We ran rVV10 on Cu2ZrTe3 (P21/m) and found that its average volume per atom is 26.4 Å³/atom.
When MgCd4O5 (I4/m) (-2% uniaxial strain along [100]) is calculated with DFT (r2SCAN), the average volume per atom is 12.4 Å³/atom.
When InPd$_6$ (R$\bar{3}$, #148) is calculated with DFT (r2SCAN), the average volume per atom is 15.7 Å³/atom.
We ran r2SCAN+SOC on CuZr$_2$AsP (P3m1, #156) (at 5 GPa) and found that its average volume per atom is 16.7 Å³/atom.